DFT results

crystal & symmetry & method & remark & bulk elastic modulus [GPa] \\
\hline
Ga5P4As & I-4m2 & DFT (LDA) & - & 86 \\
TaNb5Mo4Rh2 & I4/mmm & PET-MAD-S 1.6 (machine-learned potential) & - & 182 \\
VMoSi4C6 & P3m1 & DFT-PBEsol & - & 220 \\
ScIn2AlN4 & Amm2 & PET-OMat-S (machine-learned potential) & - & 135 \\
Hf4SiP & I422 & DFT-PBEsol & - & 155 \\
NiTiAl2 & P3m1 & SevenNet-l3i5 (machine-learned potential) & - & 114 \\
Lu2Zr2S7 & Fd-3m & DFT-PBEsol & - & 84 \\
Rh3As2 & P-3m1 & SevenNet-0 (machine-learned potential) & doubtful: the cell is unstable against strain in DFT & 175 \\
SnSi4C & Imm2 & HISS & - & 114 \\
Mg4SnGeO8 & F-43m & DFT-PBEsol & - & 155 \\
V4Mo3 & R-3m & DFT-PBEsol & - & 233 \\
Sc2WB6 & P6/mmm & DFT-PBEsol & - & 252 \\